Relaxed structures from a DFT study of these cases:
- dicarbonyl(cyclopentadienyl)(ethyl)ruthenium adsorbed on a full inhibitor layer of acetic acid (bound by AcOH → C2H3O2* + ½ H2; 5.6 per nm²) on bare TiN(100)
- the reaction RuCpEt(CO)2 → Ru(C5H5)Et(CO)* + CO* (RuCpEt(CO)2 = dicarbonyl(cyclopentadienyl)(ethyl)ruthenium) at a full inhibitor layer of acetic acid (bound by AcOH → C2H3O2* + ½ H2; 5.6 per nm²) on bare TiN(100)
- the reaction RuCpEt(CO)2 → Ru(C5H5)(CO)2* + Et* (RuCpEt(CO)2 = dicarbonyl(cyclopentadienyl)(ethyl)ruthenium) at a full inhibitor layer of acetic acid (bound by AcOH → C2H3O2* + ½ H2; 5.6 per nm²) on bare TiN(100)
- the reaction [C2H3O2]* + RuCpEt(CO)2 → [C2H3O2]Ru(C5H5)Et(CO)* + CO (RuCpEt(CO)2 = dicarbonyl(cyclopentadienyl)(ethyl)ruthenium) at a full inhibitor layer of acetic acid (bound by AcOH → C2H3O2* + ½ H2; 5.6 per nm²) on bare TiN(100)
- dicarbonyl(cyclopentadienyl)(ethyl)ruthenium adsorbed on a full inhibitor layer of acetic acid (bound by AcOH → C2H3O2* + ½ H2; 5.6 per nm²), less one molecule per cell, on bare TiN(100)
- the reaction RuCpEt(CO)2 → Ru(C5H5)(CO)2* + Et* (RuCpEt(CO)2 = dicarbonyl(cyclopentadienyl)(ethyl)ruthenium) at a full inhibitor layer of acetic acid (bound by AcOH → C2H3O2* + ½ H2; 5.6 per nm²), less one molecule per cell, on bare TiN(100)
- the reaction RuCpEt(CO)2 → Ru(C5H5)Et(CO)* + CO* (RuCpEt(CO)2 = dicarbonyl(cyclopentadienyl)(ethyl)ruthenium) at a full inhibitor layer of acetic acid (bound by AcOH → C2H3O2* + ½ H2; 5.6 per nm²), less one molecule per cell, on bare TiN(100)
- the reaction [C2H3O2]* + RuCpEt(CO)2 → [C2H3O2]Ru(C5H5)Et(CO)* + CO (RuCpEt(CO)2 = dicarbonyl(cyclopentadienyl)(ethyl)ruthenium) at a full inhibitor layer of acetic acid (bound by AcOH → C2H3O2* + ½ H2; 5.6 per nm²), less one molecule per cell, on bare TiN(100)

They can include metastable forms and reference structures, such as a clean host or a free molecule. Learned potentials proposed many of the starting structures, and made any amorphous part.

A slab (C27H37N80O20RuTi80), relaxed in r2SCAN+rVV10 with the first 80 atoms held:
245
Lattice="13.3585 0 0 0 13.3585 0 0 0 30" pbc="T T F"
N 0 0 6
N 6.679 0 6
Ti 4.676 0.668 6
Ti 11.355 0.668 6
N 2.672 1.336 6
N 9.351 1.336 6
Ti 0.668 2.004 6
Ti 7.347 2.004 6
N 5.343 2.672 6
N 12.023 2.672 6
Ti 3.34 3.34 6
Ti 10.019 3.34 6
N 1.336 4.008 6
N 8.015 4.008 6
Ti 6.011 4.676 6
Ti 12.691 4.676 6
N 4.008 5.343 6
N 10.687 5.343 6
Ti 2.004 6.011 6
Ti 8.683 6.011 6
N 0 6.679 6
N 6.679 6.679 6
Ti 4.676 7.347 6
Ti 11.355 7.347 6
N 2.672 8.015 6
N 9.351 8.015 6
Ti 0.668 8.683 6
Ti 7.347 8.683 6
N 5.343 9.351 6
N 12.023 9.351 6
Ti 3.34 10.019 6
Ti 10.019 10.019 6
N 1.336 10.687 6
N 8.015 10.687 6
Ti 6.011 11.355 6
Ti 12.691 11.355 6
N 4.008 12.023 6
N 10.687 12.023 6
Ti 2.004 12.691 6
Ti 8.683 12.691 6
Ti 0 0 8.112
Ti 6.679 0 8.112
N 4.676 0.668 8.112
N 11.355 0.668 8.112
Ti 2.672 1.336 8.112
Ti 9.351 1.336 8.112
N 0.668 2.004 8.112
N 7.347 2.004 8.112
Ti 5.343 2.672 8.112
Ti 12.023 2.672 8.112
N 3.34 3.34 8.112
N 10.019 3.34 8.112
Ti 1.336 4.008 8.112
Ti 8.015 4.008 8.112
N 6.011 4.676 8.112
N 12.691 4.676 8.112
Ti 4.008 5.343 8.112
Ti 10.687 5.343 8.112
N 2.004 6.011 8.112
N 8.683 6.011 8.112
Ti 0 6.679 8.112
Ti 6.679 6.679 8.112
N 4.676 7.347 8.112
N 11.355 7.347 8.112
Ti 2.672 8.015 8.112
Ti 9.351 8.015 8.112
N 0.668 8.683 8.112
N 7.347 8.683 8.112
Ti 5.343 9.351 8.112
Ti 12.023 9.351 8.112
N 3.34 10.019 8.112
N 10.019 10.019 8.112
Ti 1.336 10.687 8.112
Ti 8.015 10.687 8.112
N 6.011 11.355 8.112
N 12.691 11.355 8.112
Ti 4.008 12.023 8.112
Ti 10.687 12.023 8.112
N 2.004 12.691 8.112
N 8.683 12.691 8.112
Ti 4.681 0.672 10.216
Ti 11.36 0.686 10.242
Ti 0.641 2.014 10.23
Ti 7.359 1.999 10.222
N 5.349 2.671 10.247
N 12.021 2.673 10.245
Ti 3.342 3.341 10.212
Ti 10.042 3.326 10.248
Ti 6.015 4.673 10.206
Ti 12.68 4.658 10.243
N 4.006 5.348 10.244
Ti 1.996 6.015 10.223
Ti 8.683 5.999 10.224
Ti 11.364 7.342 10.225
Ti 4.667 7.357 10.217
N 9.35 8.006 10.249
Ti 0.666 8.692 10.221
Ti 7.343 8.676 10.219
Ti 3.34 10.023 10.23
Ti 10.013 10.012 10.215
Ti 6.01 11.354 10.213
Ti 12.686 11.359 10.218
Ti 2.01 12.702 10.219
Ti 8.685 12.688 10.235
N 0 0.002 10.259
N 2.668 1.343 10.256
N 9.356 1.33 10.267
N 1.334 4.01 10.257
N 8.025 3.999 10.26
N 10.687 5.34 10.268
N -0.001 6.676 10.263
N 6.676 6.677 10.251
N 2.667 8.02 10.256
N 5.341 9.353 10.255
N 12.02 9.351 10.253
N 1.337 10.694 10.252
N 8.013 10.685 10.255
N 4.007 12.026 10.254
N 10.685 12.025 10.261
N 6.682 13.356 10.256
N 6.012 4.675 12.237
N 6.009 11.354 12.241
N 12.689 11.356 12.245
N 4.667 0.705 12.277
N 0.661 1.996 12.28
N 7.35 1.977 12.273
N 3.379 3.356 12.268
Ti 4.012 5.347 12.342
N 2.017 5.996 12.287
N 8.645 5.993 12.288
N 4.656 7.377 12.28
N 11.376 7.364 12.292
N 7.35 8.644 12.275
N 0.654 8.718 12.29
N 9.988 9.995 12.275
N 2.035 12.716 12.28
N 8.67 12.662 12.347
N 11.367 0.655 12.351
Ti 9.346 1.307 12.381
Ti 2.687 1.359 12.366
Ti 5.36 2.681 12.362
N 10.028 3.338 12.372
Ti 1.348 4.013 12.361
Ti 8.008 3.998 12.375
N 12.694 4.676 12.374
Ti 10.68 5.353 12.386
Ti 0.009 6.692 12.378
Ti 6.664 6.664 12.36
Ti 2.663 8.026 12.371
Ti 9.338 8.006 12.353
Ti 5.336 9.359 12.374
Ti 12.02 9.357 12.369
N 3.342 10.03 12.362
Ti 1.342 10.698 12.363
Ti 8.007 10.681 12.373
Ti 4.008 12.033 12.373
Ti 10.681 11.999 12.378
Ti 0.004 13.349 12.369
Ti 6.671 13.347 12.374
Ti 12.023 2.677 12.602
O 4.284 5.534 14.347
O 9.223 1.186 14.436
O 2.58 1.716 14.382
O 5.671 2.841 14.374
O 1.674 3.77 14.355
O 7.682 3.838 14.363
O 10.439 5.737 14.353
O 6.294 6.533 14.391
O 0.319 6.884 14.378
O 9.429 7.735 14.381
O 2.335 7.875 14.384
O 5.703 9.462 14.366
O 11.825 9.646 14.367
O 7.734 10.412 14.365
O 1.218 11.01 14.373
O 10.796 11.637 14.36
O 4.282 12.279 14.361
O 0.22 13.017 14.361
O 6.296 13.261 14.373
C 12.255 2.542 14.709
H 13.212 2.018 14.781
C 2.188 2.783 14.949
C 5.229 6.128 14.944
C 6.802 9.765 14.927
C 5.212 12.926 14.935
H 11.512 1.799 15.015
C 6.682 3.336 14.962
C 9.923 6.719 14.953
C 1.318 7.396 14.964
C 11.231 10.607 14.95
C 0.767 12.041 14.951
H 12.744 4.615 15.211
C 9.342 1.022 15.614
C 12.22 3.754 15.627
H 11.191 4.061 15.81
H 7.21 8.183 16.197
H 4.088 0.633 16.33
C 7.022 9.253 16.311
C 4.967 13.344 16.348
C 2.366 2.88 16.434
C 5.032 6.395 16.405
C 11.01 10.5 16.423
C 0.903 12.136 16.44
C 6.726 3.319 16.451
C 9.912 6.655 16.451
C 1.295 7.405 16.463
H 4.552 7.376 16.478
H 3.435 2.975 16.639
H 12.679 3.536 16.6
H 10.132 9.862 16.561
H 1.769 12.771 16.645
H 5.822 0.509 16.761
H 7.401 2.5 16.759
H 1.836 3.743 16.829
H 7.167 4.243 16.822
H 4.366 5.652 16.84
H 9.448 5.715 16.759
H 1.605 6.416 16.809
H 10.946 6.633 16.803
H 0.281 7.579 16.818
H 7.867 9.741 16.781
H 2.013 1.967 16.915
H 5.74 3.153 16.879
H 5.977 6.435 16.94
H 9.388 7.502 16.885
H 1.982 8.151 16.855
H 6.126 9.385 16.916
H 11.857 10.01 16.902
H 1.079 11.157 16.879
H 10.793 11.48 16.85
H 0.02 12.613 16.865
H 4.733 12.47 16.957
C 8.241 12.824 17.349
Ru 9.512 0.788 17.398
O 7.458 11.964 17.414
H 12.396 1.548 17.507
H 10.633 3.518 17.962
C 11.546 1.491 18.171
C 10.6 2.535 18.403
C 11.157 0.36 18.935
H 11.678 12.777 18.999
C 9.619 2.056 19.311
C 9.955 0.707 19.625
H 8.784 2.614 19.705
H 9.398 0.056 20.282

A slab (C18H27N80O18Ti80), relaxed in r2SCAN+rVV10 with the first 80 atoms held:
223
Lattice="13.3585 0 0 0 13.3585 0 0 0 25" pbc="T T F"
N 0 0 6
N 6.679 0 6
Ti 4.676 0.668 6
Ti 11.355 0.668 6
N 2.672 1.336 6
N 9.351 1.336 6
Ti 0.668 2.004 6
Ti 7.347 2.004 6
N 5.343 2.672 6
N 12.023 2.672 6
Ti 3.34 3.34 6
Ti 10.019 3.34 6
N 1.336 4.008 6
N 8.015 4.008 6
Ti 6.011 4.676 6
Ti 12.691 4.676 6
N 4.008 5.343 6
N 10.687 5.343 6
Ti 2.004 6.011 6
Ti 8.683 6.011 6
N 0 6.679 6
N 6.679 6.679 6
Ti 4.676 7.347 6
Ti 11.355 7.347 6
N 2.672 8.015 6
N 9.351 8.015 6
Ti 0.668 8.683 6
Ti 7.347 8.683 6
N 5.343 9.351 6
N 12.023 9.351 6
Ti 3.34 10.019 6
Ti 10.019 10.019 6
N 1.336 10.687 6
N 8.015 10.687 6
Ti 6.011 11.355 6
Ti 12.691 11.355 6
N 4.008 12.023 6
N 10.687 12.023 6
Ti 2.004 12.691 6
Ti 8.683 12.691 6
Ti 0 0 8.112
Ti 6.679 0 8.112
N 4.676 0.668 8.112
N 11.355 0.668 8.112
Ti 2.672 1.336 8.112
Ti 9.351 1.336 8.112
N 0.668 2.004 8.112
N 7.347 2.004 8.112
Ti 5.343 2.672 8.112
Ti 12.023 2.672 8.112
N 3.34 3.34 8.112
N 10.019 3.34 8.112
Ti 1.336 4.008 8.112
Ti 8.015 4.008 8.112
N 6.011 4.676 8.112
N 12.691 4.676 8.112
Ti 4.008 5.343 8.112
Ti 10.687 5.343 8.112
N 2.004 6.011 8.112
N 8.683 6.011 8.112
Ti 0 6.679 8.112
Ti 6.679 6.679 8.112
N 4.676 7.347 8.112
N 11.355 7.347 8.112
Ti 2.672 8.015 8.112
Ti 9.351 8.015 8.112
N 0.668 8.683 8.112
N 7.347 8.683 8.112
Ti 5.343 9.351 8.112
Ti 12.023 9.351 8.112
N 3.34 10.019 8.112
N 10.019 10.019 8.112
Ti 1.336 10.687 8.112
Ti 8.015 10.687 8.112
N 6.011 11.355 8.112
N 12.691 11.355 8.112
Ti 4.008 12.023 8.112
Ti 10.687 12.023 8.112
N 2.004 12.691 8.112
N 8.683 12.691 8.112
Ti 11.365 0.642 10.232
Ti 4.672 0.67 10.223
N 9.354 1.331 10.238
Ti 0.68 2.003 10.22
Ti 7.338 1.998 10.214
N 5.343 2.673 10.248
N 12.022 2.671 10.241
Ti 3.344 3.349 10.222
Ti 10.011 3.361 10.229
Ti 6.019 4.676 10.213
Ti 12.698 4.692 10.24
Ti 2.001 6.013 10.228
Ti 8.683 6.003 10.225
Ti 11.358 7.338 10.23
Ti 4.665 7.356 10.224
Ti 0.667 8.688 10.231
Ti 7.347 8.678 10.227
Ti 3.34 10.025 10.236
Ti 10.017 10.016 10.225
Ti 6.01 11.353 10.217
Ti 12.691 11.357 10.221
Ti 2.003 12.699 10.225
Ti 8.676 12.669 10.231
N 0.003 0.001 10.255
N 2.675 1.343 10.253
N 1.336 4.009 10.26
N 8.015 4.001 10.253
N 4.009 5.349 10.253
N 10.689 5.345 10.262
N 0.003 6.685 10.263
N 6.676 6.68 10.253
N 2.667 8.021 10.261
N 9.352 8.008 10.258
N 12.02 9.35 10.257
N 5.342 9.352 10.257
N 1.339 10.692 10.259
N 8.013 10.678 10.255
N 4.007 12.026 10.256
N 10.684 12.016 10.258
N 6.679 13.356 10.252
Ti 9.357 1.318 12.224
Ti 12.017 2.673 12.229
N 6.013 4.673 12.245
N 6.012 11.356 12.247
N 4.67 0.703 12.286
N 0.644 1.995 12.294
N 7.365 1.97 12.284
N 3.368 3.36 12.294
N 2.017 5.991 12.294
N 8.654 5.987 12.297
N 4.659 7.377 12.288
N 11.378 7.359 12.297
N 7.355 8.645 12.29
N 0.655 8.72 12.299
N 9.989 9.995 12.287
N 12.688 11.36 12.25
N 2.034 12.716 12.288
Ti 13.351 0.002 12.369
N 11.352 0.669 12.379
Ti 2.676 1.36 12.361
Ti 5.358 2.677 12.351
N 10.02 3.325 12.368
Ti 1.341 4.003 12.375
Ti 8.018 3.989 12.363
N 12.691 4.668 12.373
Ti 4.012 5.347 12.356
Ti 10.685 5.339 12.384
Ti 0.006 6.679 12.382
Ti 6.671 6.665 12.358
Ti 2.661 8.035 12.376
Ti 9.344 7.993 12.367
Ti 5.341 9.356 12.367
Ti 12.021 9.359 12.365
N 3.341 10.031 12.367
Ti 1.341 10.708 12.372
Ti 8.013 10.673 12.366
Ti 4.013 12.041 12.366
Ti 10.682 12.016 12.375
N 8.681 12.686 12.366
Ti 6.679 13.351 12.361
O 2.579 1.69 14.398
O 5.666 2.825 14.386
O 1.532 3.681 14.396
O 7.704 3.776 14.389
O 4.309 5.547 14.382
O 10.512 5.678 14.394
O 6.324 6.545 14.385
O 0.327 6.862 14.394
O 9.484 7.678 14.397
O 2.341 7.862 14.394
O 5.691 9.488 14.389
O 11.823 9.652 14.382
O 7.718 10.46 14.383
O 1.215 11.059 14.387
O 10.802 11.654 14.391
O 4.311 12.267 14.388
O 0.212 13.07 14.386
O 6.339 13.238 14.386
C 2.118 2.718 14.97
C 6.696 3.273 14.964
C 5.266 6.147 14.952
C 10.013 6.683 14.973
C 1.34 7.352 14.972
C 6.734 9.916 14.96
C 11.231 10.61 14.959
C 0.801 12.108 14.958
C 5.289 12.828 14.959
C 5.113 6.449 16.414
C 6.829 9.74 16.449
C 10.982 10.479 16.433
C 1.068 12.238 16.429
C 5.182 13.054 16.44
C 2.309 2.838 16.456
C 6.748 3.173 16.463
C 10.093 6.702 16.473
C 1.366 7.283 16.472
H 4.63 7.428 16.478
H 10.003 10.005 16.543
H 2.068 12.668 16.525
H 4.701 0.669 16.577
H 3.153 3.515 16.615
H 7.317 8.777 16.627
H 7.223 2.221 16.716
H 1.737 6.293 16.749
H 11.109 6.999 16.744
H 2.535 1.874 16.904
H 5.745 3.175 16.886
H 1.428 3.285 16.915
H 7.353 3.976 16.879
H 4.47 5.718 16.901
H 9.923 5.702 16.868
H 6.083 6.51 16.905
H 0.36 7.389 16.872
H 9.392 7.418 16.895
H 2.034 8.038 16.881
H 5.84 9.713 16.901
H 11.73 9.839 16.898
H 7.443 10.524 16.889
H 1.071 11.262 16.908
H 10.944 11.457 16.908
H 4.559 12.291 16.903
H 0.352 12.911 16.897
H 6.167 13.089 16.899
